Calculated properties

Al–I bond cleavage in adsorbed AlI on Mo(110), leaving Al* and I* | rev-vdW-DF2 (remark: this method missed its lab check) | activation barrier from the adsorbed reactant 0.01 eV | energy of the transition state relative to the gas-phase reactant -3.20 eV
cyclo[CCCHCHCH](a) → cyclo[CCCCHCH](a) + H(a) step on a RuAl(100) slab with Al termination | rev-vdW-DF2 (remark: this method missed its lab check) | activation barrier from the adsorbed reactant 2.23 eV
*Ti(CH3)2 → *Ti(CH3) + *CH3 on the Si-terminated (111) facet of C54-TiSi2 | rev-vdW-DF2 (remark: this method missed its lab check; the saddle is mainly another motion than the bond's breaking) | activation barrier from the adsorbed reactant 0.52 eV
reaction Ru(CH2CHCHCH2)(PhEt)* → Ru(CH2CHCHCH)(PhEt)* + H* on Ru(0001) precovered with 10.1 H per nm², 1.59 nm² cell, PhEt: ethylbenzene | optB88-vdW//rev-vdW-DF2 (remark: the same calculation in rev-vdW-DF2 missed its lab check on clean surfaces' barriers; the barrier may be far too high, as the path may not begin at the reactant's lowest pose; the search may have missed a lower arrangement of the layer) | activation barrier from the adsorbed reactant 1.10 eV | energy of the transition state relative to the gas-phase reactant -1.65 eV | energy of the transition state less that on the clean surface, both relative to the gas 0.95 eV